Task: estimate the r2SCAN+U shifted to the HSE06 gap result for NiTi2O5 (C2/c).
Answer: direct absorption edge (α = 1 μm⁻¹) 3.90 eV, calculated E_onset − E_g 0.16 eV, direct absorption edge (α = 10 μm⁻¹) 4.21 eV, α at 589 nm (direct transitions only) 0.00 per μm and photovoltaic efficiency limit of a 0.5 μm film from direct optical transitions 0.1 %

Task: estimate the r2SCAN shifted to the HSE06 gap result for Mg3HgS4 (Pmn2_1).
Answer: direct absorption edge (α = 1 μm⁻¹) 3.26 eV, calculated E_onset − E_g 0.04 eV, direct absorption edge (α = 10 μm⁻¹) 3.91 eV, α at 589 nm (direct transitions only) 0.00 per μm and photovoltaic efficiency limit of a 0.5 μm film from direct optical transitions 2.5 %

Task: estimate the r2SCAN+rVV10 shifted to the HSE06 gap result for K2Tl2SnCl6 (C2/m).
Answer: direct absorption edge (α = 1 μm⁻¹) 3.63 eV, calculated E_onset − E_g 0.15 eV, direct absorption edge (α = 10 μm⁻¹) 3.93 eV, α at 589 nm (direct transitions only) 0.00 per μm and photovoltaic efficiency limit of a 0.5 μm film from direct optical transitions 0.7 %

Q: What does r2SCAN shifted to the HSE06 gap give for NpTeO6 (R-3)?
A: The direct absorption edge (α = 1 μm⁻¹) is 3.50 eV, the calculated E_onset − E_g is 0.78 eV, the direct absorption edge (α = 10 μm⁻¹) is 3.96 eV, the α at 589 nm (direct transitions only) is 0.00 per μm and the photovoltaic efficiency limit of a 0.5 μm film from direct optical transitions is 1.1 %.

Task: estimate the r2SCAN+rVV10 shifted to the HSE06 gap result for C4H14N16O2 (P-1).
Answer: direct absorption edge (α = 1 μm⁻¹) 4.50 eV, calculated E_onset − E_g 0.00 eV, direct absorption edge (α = 10 μm⁻¹) 4.50 eV, α at 589 nm (direct transitions only) 0.00 per μm and photovoltaic efficiency limit of a 0.5 μm film from direct optical transitions 0.0 %

Task: estimate the r2SCAN shifted to the HSE06 gap result for Ca7NbSi4O17F (Pc).
Answer: direct absorption edge (α = 1 μm⁻¹) 5.79 eV, calculated E_onset − E_g 0.20 eV, direct absorption edge (α = 10 μm⁻¹) 6.37 eV, α at 589 nm (direct transitions only) 0.00 per μm and photovoltaic efficiency limit of a 0.5 μm film from direct optical transitions 0.0 %

Q: What does r2SCAN shifted to the HSE06 gap give for NaAgZnCl4 (Imma)?
A: The direct absorption edge (α = 1 μm⁻¹) is 4.61 eV, the calculated E_onset − E_g is 0.76 eV, the direct absorption edge (α = 10 μm⁻¹) is 5.29 eV, the α at 589 nm (direct transitions only) is 0.00 per μm and the photovoltaic efficiency limit of a 0.5 μm film from direct optical transitions is 0.0 %.

Q: What does r2SCAN+U shifted to the HSE06 gap give for LiCeSnBr6 (P-31c)?
A: The direct absorption edge (α = 1 μm⁻¹) is 4.30 eV, the calculated E_onset − E_g is 0.76 eV, the direct absorption edge (α = 10 μm⁻¹) is 4.98 eV, the α at 589 nm (direct transitions only) is 0.00 per μm and the photovoltaic efficiency limit of a 0.5 μm film from direct optical transitions is 0.0 %.